First-principles data

GGA-PBEsol predicts that Lu2NS (R3m) (on the lattice of Sc2NS) has a density of states within about 0.2 eV of the Fermi level of 0.346 states/eV per atom, a mean Fermi velocity of 4.661 10⁵ m/s, a Drude plasma energy (mean over directions) of 3.996 eV, a Drude plasma energy (in the basal plane) of 4.675 eV, a Drude plasma energy (along c) of 2.047 eV and a resistivity times mean free path, ρλ (mean over directions) of 15.92 10⁻¹⁶ Ω m². r²SCAN predicts that Cd2HgSeTe2 (C2) has a hole mass (harmonic mean over directions) of 0.461 m_e.